formula & symmetry & functional & remark & result \\
\hline
rhombohedral Ti$_{2}$Cr$_{2}$C$_{3}$ & No. 166 & PET-OMat-S (machine-learned potential) & doubtful: the cell is unstable against strain in DFT & bulk modulus 168 GPa \\
tetragonal Nb$_{2}$Co$_{3}$Al$_{3}$ & No. 99 & PBEsol & - & DOS within ~0.2 eV of E$_{F}$ 0.709 states/eV per atom \\